Q: What does mBEEF give for Sn4SeS3 (space group Cm) (remark: doubtful: it includes the strain energy of another functional's geometry)?
A: The energy of mixing from SnSe and SnS in the Cmcm structure is -0.383 meV/atom.

Task: estimate the DFT-PBEsol result for Rb2ZrCl2I4 (space group No. 12).
Answer: formation energy -1.6 eV per atom